First-principles data

## non-crystalline Ga-Zn oxide of metal composition Ga:Zn = 2:1, O atom (neighbours Ga at 1.76 Å (which has 4 O), Ga at 1.77 Å (4 O); 3.58 Å from the defect) at an O vacancy (charge +2; the missing O was bonded to 3 Ga and 1 Zn; nearest metals Ga at 2.4 Å, Ga at 2.4 Å, Ga at 2.5 Å, Zn at 2.7 Å and Zn at 3.0 Å)
HSE06 on r2SCAN geometries results
remark: such values missed their lab check; a learned potential made the glass; includes a lasting rearrangement of the glass
¹⁷O NMR quadrupolar coupling parameter C_Q: 4.98 MHz
η (EFG): 0.88